Simulation summary

Compound, Case, Method, Remark, Highest harmonic wavenumber of H [cm-1], Bader charge of H [e]
interstitial H in amorphous In-Ga-Zn-O with an In:Ga:Zn atomic ratio of 5:1:3, "q = -1, μ₃-H with r(Zn–H) = 1.68, 1.76, 1.94 Å and shortest r(O···H) = 2.44 Å", r²SCAN, a learned potential made the glass; this method's wavenumbers just missed their lab check, 1360, -0.43
single H substituting for one O in amorphous In–Ga oxide of composition In:Ga = 1:2, "-1 charge state, H–Ga and H–In bond lengths 1.58 and 2.36 Å, shortest H···O distance 2.75 Å", r²SCAN, a learned potential made the glass; this method's wavenumbers just missed their lab check, 1839, -0.45
substitutional H on an O site (H_O) in low-density amorphous InGaZnO4 (5.53 g/cm³), "-1 charge state, H–Zn and H–In bond lengths 1.71 and 2.15 Å, shortest H···O distance 2.63 Å", r²SCAN, a learned potential made the glass; this method's wavenumbers just missed their lab check, 1168, -0.46
one H substituting for O in amorphous In-Ga-Zn oxide (In:Ga:Zn = 1:3:6), "+1 charge state, H–Ga and H–Zn bond lengths 1.64 and 2.11 Å, shortest H···O distance 2.62 Å", r²SCAN, a learned potential made the glass; this method's wavenumbers just missed their lab check, 1554, -0.45
one H substituting for O in amorphous In-Ga-Zn oxide (In:Ga:Zn = 3:1:1), "charge +1, H coordinated by 2 In (1.91 Å, 2.04 Å), nearest-neighbour O of H at 2.72 Å", r²SCAN, a learned potential made the glass; this method's wavenumbers just missed their lab check, 1304, -0.48
an O vacancy holding one H in amorphous Ga-Zn oxide (Ga:Zn = 1:5), "charge -1, with H bonded to Zn at 1.70 Å, Zn at 2.04 Å, Zn at 2.05 Å, and 2.50 Å from the nearest O", r²SCAN, a learned potential made the glass; this method's wavenumbers just missed their lab check, 1298, -0.45
H interstitial in an amorphous Ga-Zn mixed oxide (Ga:Zn = 5:1 by moles of metal), "total charge -1, r(Ga–H) = 1.62 Å, r(H···O) = 2.43 Å to the nearest O", r²SCAN, a learned potential made the glass; this method's wavenumbers just missed their lab check, 1704, -0.47
interstitial H in amorphous In-Ga-Zn oxide (In:Ga:Zn = 2:1:1), "charge -1, with H bonded to Zn at 1.62 Å, Ga at 1.83 Å, and 2.45 Å from the nearest O", r²SCAN, a learned potential made the glass; this method's wavenumbers just missed their lab check, 1699, -0.46
an O vacancy holding one H in amorphous In-Ga oxide (In:Ga = 1:5), "charge +1, with H bonded to Ga at 1.62 Å, In at 2.07 Å, and 2.76 Å from the nearest O", r²SCAN, a learned potential made the glass; this method's wavenumbers just missed their lab check, 1682, -0.44
interstitial H in amorphous In-Ga-Zn-O with an In:Ga:Zn atomic ratio of 2:1:2, "charge -1, H coordinated by 2 Zn (1.67 Å, 1.68 Å), nearest-neighbour O of H at 2.56 Å", r²SCAN, a learned potential made the glass; this method's wavenumbers just missed their lab check, 1447, -0.41
one H substituting for O in amorphous In-Ga-Zn oxide (In:Ga:Zn = 2:3:1), "total charge -1, r(Ga–H) = 1.63 Å, r(H···O) = 2.48 Å to the nearest O", r²SCAN, a learned potential made the glass; this method's wavenumbers just missed their lab check, 1584, -0.50
H at an interstitial site in a-Ga2O3, "total charge -1, r(Ga–H) = 1.54 Å, r(H···O) = 2.32 Å to the nearest O", r²SCAN, a learned potential made the glass; this method's wavenumbers just missed their lab check, 2039, -0.36
interstitial H in amorphous In-Ga-Zn oxide (In:Ga:Zn = 1:4:1), "charge -1, with H bonded to In at 1.83 Å, and 2.66 Å from the nearest O", r²SCAN, a learned potential made the glass; this method's wavenumbers just missed their lab check, 1466, -0.45
interstitial H in amorphous In-Ga-Zn-O with an In:Ga:Zn atomic ratio of 3:2:1, "total charge -1, r(Ga–H) = 1.56 Å, r(H···O) = 2.43 Å to the nearest O", r²SCAN, a learned potential made the glass; this method's wavenumbers just missed their lab check, 1856, -0.43
single H substituting for one O in amorphous In–Zn oxide of composition In:Zn = 1:1, "+1 charge state, H coordinated to two Zn (1.68, 1.73 Å) and one In (2.42 Å), nearest O 2.99 Å from H", r²SCAN, a learned potential made the glass; this method's wavenumbers just missed their lab check, 1457, -0.44
single H substituting for one O in amorphous In–Sn oxide of composition In:Sn = 9:1, "q = +1, μ₃-H with r(In–H) = 1.96, 2.07, 2.43 Å and shortest r(O···H) = 2.63 Å", r²SCAN, a learned potential made the glass; this method's wavenumbers just missed their lab check, 1274, -0.50
single H substituting for one O in amorphous In–Zn oxide of composition In:Zn = 5:1, "charge +1, H coordinated by 2 In (1.83 Å, 2.20 Å), nearest-neighbour O of H at 2.75 Å", r²SCAN, a learned potential made the glass; this method's wavenumbers just missed their lab check, 1363, -0.45
H interstitial in an amorphous In-Ga mixed oxide (In:Ga = 2:1 by moles of metal), "total charge -1, r(In–H) = 1.74 Å, r(H···O) = 2.53 Å to the nearest O", r²SCAN, a learned potential made the glass; this method's wavenumbers just missed their lab check, 1733, -0.38
single H substituting for one O in amorphous In–Zn oxide of composition In:Zn = 2:1, "in the +1 charge state, where hydrogen bonds to zinc at 1.74 Å and indium at 2.15 and 2.21 Å and sits 2.53 Å from the nearest oxygen", r²SCAN, a learned potential made the glass; this method's wavenumbers just missed their lab check, 1198, -0.50
single H substituting for one O in amorphous Ga–Zn oxide of composition Ga:Zn = 1:2, "+1 charge state, H–Ga and H–Zn bond lengths 1.64 and 1.94 Å, shortest H···O distance 2.82 Å", r²SCAN, a learned potential made the glass; this method's wavenumbers just missed their lab check, 1608, -0.46
an O vacancy holding one H in amorphous Ga-Zn oxide (Ga:Zn = 1:1), "charge -1, with H bonded to Ga at 1.69 Å, Zn at 1.90 Å, Zn at 1.90 Å, and 2.47 Å from the nearest O", r²SCAN, a learned potential made the glass; this method's wavenumbers just missed their lab check, 1508, -0.50
single H substituting for one O in amorphous In–Zn oxide of composition In:Zn = 1:2, "charge -1, H coordinated by 2 Zn (1.60 Å, 1.69 Å), nearest-neighbour O of H at 2.65 Å", r²SCAN, a learned potential made the glass; this method's wavenumbers just missed their lab check, 1667, -0.45